{"formula": "α-cristobalite SiO2(101) with 4.9 single silanols per nm²", "case": "adsorbed product of the step O-BCl2* + H2O → O-BCl(OH)* + HCl (earlier: BCl3 binds at O-H and loses Cl as HCl), coverage 0.61 per nm²", "xc": "r2SCAN on r2SCAN+rVV10 geometries", "remark": "the product may have lower forms", "shift of the vacuum level by the adsorbate (relative to the adsorbate-free surface) [eV]": 0.10}